We ran r²SCAN on a Zn atom (bonded to 4 O at 1.93 to 2.20 Å) in amorphous indium gallium zinc oxide with an atomic ratio of In:Ga:Zn = 3:2:1 (defect-free, quenched sample 5) (remark: such values missed their lab check; a learned potential made the glass) and found that its ⁶⁷Zn C_Q is -26.3 MHz and its quadrupolar asymmetry is 0.67.

When a Zn atom (with a share of the trapped electrons; neighbours O at 1.93, 2.00 and 2.05 Å; nearest metal Zn at 2.59 Å; 1.72 Å from the defect) at an O vacancy (charge 0; the missing O was bonded to 1 In and 3 Zn; nearest metals Zn at 1.7 Å, Zn at 1.7 Å, Zn at 1.7 Å, In at 2.5 Å and In at 3.4 Å) in amorphous In-Zn oxide (In:Zn = 1:5) is calculated with r²SCAN (remark: such values missed their lab check; a learned potential made the glass), the ⁶⁷Zn C_Q is 16.4 MHz and the quadrupolar asymmetry is 0.69.

When a Zn atom (bonded to 4 O; 2.44 Å from the defect) at interstitial H (charge +1; as a hydroxyl; nearest metals Ga at 2.4 Å, Zn at 2.4 Å, Ga at 2.9 Å, Zn at 3.0 Å and In at 3.3 Å) in amorphous indium gallium zinc oxide with an atomic ratio of In:Ga:Zn = 2:1:2 is calculated with r²SCAN (remark: such values missed their lab check; a learned potential made the glass), the ⁶⁷Zn C_Q is -18.0 MHz and the quadrupolar asymmetry is 0.60.

When a Zn atom (bonded to 4 O; 3.65 Å from the defect) (the higher in coupling of 2 such) at an O vacancy (charge +2; the missing O was bonded to 1 In and 3 Zn; nearest metals Zn at 1.9 Å, Zn at 2.3 Å, Zn at 2.4 Å, In at 2.5 Å and In at 3.3 Å) in indium zinc oxide (amorphous, 2 In per 1 Zn) is calculated with HSE06 on r2SCAN geometries (remark: such values missed their lab check; a learned potential made the glass), the ⁶⁷Zn C_Q is 15.1 MHz.

When a Zn atom (bonded to 5 O; 3.51 Å from the defect) at interstitial H (charge -1; as H on metal; nearest metals Zn at 1.6 Å, In at 1.8 Å, Zn at 2.3 Å, Zn at 3.3 Å and In at 3.4 Å) in amorphous In-Zn oxide (In:Zn = 1:2) is calculated with LAK on r2SCAN geometries (remark: such values missed their lab check; a learned potential made the glass; usually not the lowest form at this charge), the ⁶⁷Zn C_Q is -18.4 MHz.

When a Zn atom (bonded to 4 O; 2.57 Å from the defect) at interstitial H (charge -1; as a hydroxyl; nearest metals Zn at 2.6 Å, Zn at 2.6 Å, Zn at 2.6 Å, Ga at 2.6 Å and Zn at 2.8 Å) in amorphous indium gallium zinc oxide with an atomic ratio of In:Ga:Zn = 1:3:6 is calculated with r²SCAN (remark: such values missed their lab check; a learned potential made the glass; it may ionize in a larger cell; metals trap two of the electrons, and in HSE06 such forms are almost never as stable as charge +1; includes a lasting rearrangement of the glass), the ⁶⁷Zn C_Q is 42.7 MHz and the quadrupolar asymmetry is 0.85.

When a Zn atom (bonded to 4 O; 3.19 Å from the defect) at an O vacancy holding two H (charge 0; as two H on metals; the missing O was bonded to 1 Ga and 3 Zn; nearest metals Ga at 1.8 Å, Zn at 2.0 Å, Zn at 2.7 Å, Zn at 2.8 Å and Zn at 3.1 Å) in gallium zinc oxide (amorphous, 1 Ga per 5 Zn) is calculated with LAK on r2SCAN geometries (remark: such values missed their lab check; a learned potential made the glass), the ⁶⁷Zn C_Q is 16.5 MHz.

We ran HSE06 on r2SCAN geometries on a Zn atom (bonded to 4 O; to 3 O without the defect; 3.64 Å from the defect) at interstitial H (charge -1; as H on metal; nearest metals Zn at 1.6 Å, In at 1.9 Å, In at 3.1 Å, In at 3.3 Å and Zn at 3.5 Å) in amorphous indium gallium zinc oxide with an atomic ratio of In:Ga:Zn = 2:1:3 (remark: such values missed their lab check; a learned potential made the glass; usually not the lowest form at this charge) and found that its ⁶⁷Zn C_Q is 30.9 MHz.

When a Zn atom (neighbours O at 1.99, 2.03, 2.04 and 2.21 Å; H at 1.66 Å; nearest metal In at 2.99 Å; 1.66 Å from the defect) at an O vacancy holding one H (charge -1; as H on metal; the missing O was bonded to 3 In and 1 Zn; nearest metals In at 1.6 Å, In at 2.0 Å, Zn at 2.1 Å, In at 2.7 Å and In at 3.4 Å) in amorphous indium gallium zinc oxide with an atomic ratio of In:Ga:Zn = 5:1:3 is calculated with HSE06 on r2SCAN geometries (remark: such values missed their lab check; a learned potential made the glass; it may ionize in a larger cell; metals trap two of the electrons, and in HSE06 such forms are almost never as stable as charge +1), the ⁶⁷Zn C_Q is 13.1 MHz and the quadrupolar asymmetry is 0.43.

When a Zn atom (bonded to 5 O at 1.99 to 2.27 Å) (the higher in coupling of 2 such) in amorphous indium gallium zinc oxide with an atomic ratio of In:Ga:Zn = 5:1:6 (defect-free, quenched sample 6) is calculated with r²SCAN (remark: such values missed their lab check; a learned potential made the glass), the ⁶⁷Zn C_Q is 14.0 MHz and the quadrupolar asymmetry is 0.26.

We ran LAK on r2SCAN geometries on a Zn atom (bonded to 4 O; 3.66 Å from the defect) at an O vacancy with one H 4.0 Å away (charge -1; as H on metal; the missing O was bonded to 1 In, 1 Ga and 1 Zn; the metals nearest to the vacant site are Ga at 1.4 Å, In at 1.7 Å, Zn at 2.2 Å, Zn at 3.3 Å and In at 3.5 Å) in amorphous form of InGaZnO4 (remark: such values missed their lab check; a learned potential made the glass; metals trap two of the electrons, and in HSE06 such forms are almost never as stable as charge +1) and found that its ⁶⁷Zn C_Q is -23.2 MHz.

When a Zn atom (bonded to 4 O; 3.58 Å from the defect) at an O vacancy holding one H (charge +1; as H on metal; the missing O was bonded to 3 Ga; nearest metals Ga at 1.9 Å, Ga at 2.0 Å, Ga at 2.1 Å, Ga at 3.0 Å and Ga at 3.5 Å) in gallium zinc oxide (amorphous, 5 Ga per 1 Zn) is calculated with r²SCAN (remark: such values missed their lab check; a learned potential made the glass), the ⁶⁷Zn C_Q is -26.7 MHz and the quadrupolar asymmetry is 0.48.